r2SCAN+SOC gives a neutral S-on-Au antisite defect ($\mathrm{S_{Au}}$) in AuCu$_{2}$GaS$_{4}$ (space group I-42m) (periodic cell with 32 atoms) a density of states within about 0.4 eV of the Fermi energy of 0.567 states/eV per atom.
HSE06+D3(BJ) gives a neutral Te interstitial ($\mathrm{Te_{i}}$) in HfTi$_{4}$Se$_{8}$Te$_{2}$ (space group P-3m1) (periodic cell with 45 atoms) a density of states within about 0.4 eV of the Fermi energy of 0.226 states/eV per atom.
r2SCAN+D3(BJ)-ATM gives Zr substituting for Ca in CaPt2In (space group P63/mmc) (1 in 8) a density of states within about 0.4 eV of the Fermi energy of 0.406 states/eV per atom.
DFT (r2SCAN) predicts that a neutral N-on-P antisite defect ($\mathrm{N_{P}}$) in Ga$_{4}$N$_{2}$PAs (space group Cm) (periodic cell with 32 atoms) has a density of states within about 0.4 eV of the Fermi energy of 0.072 states/eV per atom.
hybrid DFT (HSE06) predicts that Co-site Au ($\mathrm{Au_{Co}}$) in CoNi$_{3}$Al$_{4}$ (space group Pmmm) (1-in-4 replacement) has a density of states within about 0.4 eV of the Fermi energy of 0.267 states/eV per atom, a DOS spin polarization near E$_{F}$ of -12.60 %, a net magnetic moment of the simulation cell (spin only) of 5.531 μ_B and a maximum local spin moment of 1.579 μ_B.
DFT (r2SCAN) predicts that Au-site Cu ($\mathrm{Cu_{Au}}$) (14-fold site) in CaNi$_{4}$Au$_{8}$ (space group C2/m) (1-in-16 replacement) has a density of states within about 0.4 eV of the Fermi energy of 0.719 states/eV per atom.
DFT-PBEsol gives Mg$_{14}$SiSb (space group P-6m2) a density of states within about 0.4 eV of the Fermi energy of 0.370 states/eV per atom.
DFT (LDA) gives pyrite-type rhodium dioxide a density of states within about 0.4 eV of the Fermi energy of 0.650 states/eV per atom.
r2SCAN+SOC gives La-site Zr ($\mathrm{Zr_{La}}$) in La$_{3}$HfSb$_{5}$ (space group P6$_{3}$/mcm) (1-in-12 replacement) (remark: doubtful: the average over energy may be far from the value at the Fermi level itself, and can even change the other way) a density of states within about 0.4 eV of the Fermi energy of 0.282 states/eV per atom.
DFT-PBEsol gives Cu-site Pd ($\mathrm{Pd_{Cu}}$) in AuCu$_{2}$InSn$_{4}$ (space group P-3m1) (1-in-8 replacement) a density of states within about 0.4 eV of the Fermi energy of 0.420 states/eV per atom.
mBEEF gives orthorhombic W3ReSe8 (space group #25) (remark: doubtful: the average over energy may be far from the value at the Fermi level itself, and can even change the other way) a density of states within about 0.4 eV of the Fermi energy of 0.211 states/eV per atom.
DFT (r2SCAN) gives BaCoGe (space group P4/nmm) (remark: doubtful: the cells may be in different spin or electronic states, so their differences needn't come from the stated change) a density of states within about 0.4 eV of the Fermi energy of 0.687 states/eV per atom.
DFT-PBEsol gives a neutral As monovacancy ($\mathrm{V_{As}}$) (5-fold site) in Ca$_{2}$Cu$_{4}$GeAs$_{3}$ (space group P-4m2) (periodic cell with 30 atoms) a density of states within about 0.4 eV of the Fermi energy of 0.301 states/eV per atom.
DFT-PBEsol gives a neutral Mn monovacancy ($\mathrm{V_{Mn}}$) (next to 2 Co, 8 Mn and 2 Pt) in Mn$_{6}$CoPt (space group P4/mmm) (periodic cell with 32 atoms) (remark: doubtful: the cells may be in different spin or electronic states, so their differences needn't come from the stated change) a density of states within about 0.4 eV of the Fermi energy of 0.994 states/eV per atom, a DOS spin polarization near E$_{F}$ of -5.92 %, a net magnetic moment of the simulation cell (spin only) of 10.44 μ_B and a maximum local spin moment of 2.392 μ_B.
DFT (r2SCAN) predicts that Re substituting for Al in V3Al (space group Pm-3n) (12.5% Re) has a density of states within about 0.4 eV of the Fermi energy of 1.272 states/eV per atom.
LAK gives a neutral W monovacancy ($\mathrm{V_{W}}$) (next to 4 Ta and 4 W) in TaW$_{2}$Mo (space group Pmmm) (periodic cell with 32 atoms) a density of states within about 0.4 eV of the Fermi energy of 0.546 states/eV per atom.